Calculated properties

Compound  Symmetry  Functional  Volume [Å³/atom]
U2PN2  I4/mmm  DFT (PBEsol)  15
intermetallic MnFe3Co  Cm  MEAM (force field)  12